When Au2HgInSn [P-6m2, No. 187] is calculated with MACE-MPA-0 (machine-learned potential), the lowest optical phonon at the zone centre (negative if imaginary) is 20.74 cm⁻¹.

When a 2D form of cadmium iodide (CdI2) is calculated with r²SCAN, the lowest optical phonon at the zone centre (negative if imaginary) is 49.19 cm⁻¹.

We ran GGA-PBE on GaAl2PAs2 [P3m1] (+1.5% uniaxial strain along [0001], other dimensions held) and found that its lowest optical phonon at the zone centre (negative if imaginary) is 64.66 cm⁻¹.

We ran MACE-MPA-0 (machine-learned potential) on ordered Sc0.75In0.25N [Pm-3m, No. 221] and found that its lowest optical phonon at the zone centre (negative if imaginary) is 160.4 cm⁻¹.

When a 2D form of gallium telluride (GaTe) (both in-plane lattice constants changed by +3%) is calculated with GGA-PBE, the lowest optical phonon at the zone centre (negative if imaginary) is 45.82 cm⁻¹.

When wurtzite cadmium oxide [P6_3mc, No. 186] ((11-20)-plane biaxial strain: +3%, cell clamped out of plane) is calculated with PET-OMat-S (machine-learned potential), the lowest optical phonon at the zone centre (negative if imaginary) is 62.74 cm⁻¹.

When a sheet of TiSTe is calculated with GGA-PBE, the lowest optical phonon at the zone centre (negative if imaginary) is 112.4 cm⁻¹.

When Sc2Ga3AlN6 [P2/m, No. 10] is calculated with SevenNet-l3i5 (machine-learned potential), the lowest optical phonon at the zone centre (negative if imaginary) is 72.73 cm⁻¹.